Bi grain-boundary diffusion in fcc Cu along the Σ5 (210)[001] symmetric tilt boundary
functional: r2SCAN
remark: this method missed its lab check
migration energy of the substitutional bismuth–copper vacancy complex along [001]: 1.64 eV
migration energy of the substitutional bismuth–copper vacancy complex along [1-20]: 1.88 eV